DFT results

Ru (P63/mmc), Br_{i} migration, highest-D direction, (001) in-plane
functional: r2SCAN + harmonic transition-state theory
remark: not checked against measurements; the small cell strains the interstitial, raising its energy; the small cell strains the saddle, raising its energy; most of the impurity would be trapped at vacancies, so a measured diffusivity would be lower
log₁₀ D (D in m²/s) at 100 °C: -15.2
log₁₀ D (D in m²/s) at 400 °C: -11.3
log₁₀ D (D in m²/s) at 800 °C: -9.5
effective activation energy of diffusivity, −kB d(ln D)/d(1/T), at 400 °C: 0.64 eV
log10 D0 (D0 in m²/s, T = 400 °C): -6.5

quartz (SiO2) (P3221), defect pair of an arsenic substitutional on silicon and a hydrogen interstitial defect, charge -1, spin 1/2, about C1 symmetry, nucleus: O with 1 H at 0.97 Å and 1 Si at 1.60 Å, 3.01 Å from the atom with the most spin
functional: HSE
remark: this charge is never the stable one
principal component of A(¹⁷O) with the smallest absolute value: -3.28 MHz
¹⁷O A-tensor eigenvalue of intermediate magnitude: -3.44 MHz
principal component of A(¹⁷O) with the largest absolute value: -9.53 MHz
core spin-polarisation contribution to A_iso(¹⁷O): 1.41 MHz

a-SiOCN containing 11 at.% H (Si40O40N18C10H14 cell), one H2O molecule, at the bottleneck of one simulation cell, in a ring of 10 Si, 3 C, 2 N and 5 O atoms, centered 2.29 Å from the nearest atom of the unperturbed glass, shortest contact H–O 1.59 Å
functional: r2SCAN+rVV10
remark: not checked against measurements; the glass is a bond-switching model; for the intact gas, which may also react with the glass
activation energy of permeability (peak of the lowest-barrier path across the glass, gas-phase reference): 0.10 eV
diffusion energy barrier ΔE_diff (top of the easiest pathway through the glass, with the lowest-energy site as zero): 0.84 eV
ZPE-corrected minus uncorrected permeation barrier: 0.10 eV

NEt3 adsorbed on β-Si3N4(0001) with 6.0 F and 6.0 NH per nm², coverage 0.67 per nm², intact
functional: r2SCAN+rVV10
q_ads (Bader, net): 0.04 e
adsorbate-induced shift of the vacuum level: -0.20 eV

uncovered Ge(100)-p(2×2) with buckled surface dimers, reaction MoO2Cl2 → MoO2Cl* + Cl* (dissociative adsorption), 1.28 nm² surface cell
functional: rev-vdW-DF2//r2SCAN+rVV10
remark: r2SCAN+rVV10 missed its lab check on barriers
Ea (relative to the adsorbed state): 0.15 eV
apparent activation energy (TS relative to the separated reactants): -1.07 eV
reverse activation barrier Ea(rev): 0.49 eV

amorphous InGaZnO4 of low density (5.53 g/cm³), O atom (bonded to 1 In, 1 Ga and 1 Zn at 1.91 to 2.04 Å), defect-free, quenched sample 6
functional: HSE06 on r2SCAN geometries
remark: such values missed their lab check; a learned potential made the glass; the sign means little, as η is near 1
¹⁷O NMR quadrupolar coupling parameter C_Q: 4.60 MHz

gaseous Ge(OH)(OiPr), name: hydroxo(isopropoxo)germanium
functional: binary-encounter-Bethe (BEB) theory on Hartree-Fock orbitals with an ωB97M-V threshold
remark: not checked against measurements
electron collisional ionisation rate coefficient in a Maxwellian plasma with kT_e = 2 eV: 2.3e-16 m³/s
electron collisional ionisation rate coefficient in a Maxwellian plasma with kT_e = 3 eV: 2.1e-15 m³/s
electron collisional ionisation rate coefficient in a Maxwellian plasma with kT_e = 5 eV: 1.5e-14 m³/s
electron collisional ionisation rate coefficient in a Maxwellian plasma with kT_e = 10 eV: 8.6e-14 m³/s

the reaction CH3CCH* → CH3CC* + H* on Si-terminated NbSi2(10-12)
functional: rev-vdW-DF2
remark: this method missed its lab check
reaction barrier measured from the adsorbed reactant: 1.11 eV
ETS relative to the gas-phase reactant: -1.44 eV

a-InGaZnO (In:Ga:Zn = 3:1:1), In atom (bonded to 5 O and 1 H; to 5 O without the defect; 1.93 Å from the defect) at an O vacancy holding one H (charge +1; as H on metal; the missing O was bonded to 1 In and 3 Zn; nearest metals Zn at 2.0 Å, Zn at 2.1 Å, Zn at 2.4 Å, In at 2.5 Å and In at 3.0 Å)
functional: r²SCAN
remark: such values missed their lab check, which had only other elements; a learned potential made the glass
¹¹⁵In quadrupolar coupling constant C_Q: 262 MHz
EFG asymmetry parameter η: 0.41

monoclinic HfO2 (P21/c), selenium substitutional on oxygen, O site with 3 Hf ligands, mean bond length 2.08 Å, net spin moment 1 μB when the charge is +1 and 0 μB when it is 0
functional: DD-r2SCAN
remark: it has rearranged away from the named sites; one charge is never the lowest (negative U); the host also self-traps holes; such barriers missed their lab check, and real ones can be far lower
non-radiative hole-capture barrier by Marcus theory, starting from charge state 0: 0.31 eV

gaseous MoO2(Me-amd)2, name: bis(N,N'-dimethylacetamidinato)dioxomolybdenum
functional: r2SCAN-D4//ωB97X-D3(BJ)
remark: not checked against measurements
vertical ionisation energy (VIE): 7.27 eV
adiabatic ionization potential: 7.16 eV
EA_ad (rearranged anion structure): 0.74 eV
VDE (rearranged anion): 1.48 eV

the gas-phase reaction Cu(dmap)2 → Cu(CH3N(CH3)CH2CHO)(dmap) + CH3, dmap: 1-dimethylamino-2-propoxide
functional: RPBE//PBE0-D3(BJ)
remark: not checked against measurements; a species has a lower, rearranged form
reaction enthalpy at 298 K: 212.2 kJ/mol